Calculated properties

Formula, Symmetry, Theory, Mean atomic volume [A^3/atom]
WRhAl, No. 151, mBEEF, 14.3